PdIBr [I-4, no. 82] / DFT (r2SCAN) / theoretical direct band gap: 0.95 eV
TiNi4H [P4/m, no. 83] / DFT (r2SCAN) / magnetization M: 0.00 μ_B/atom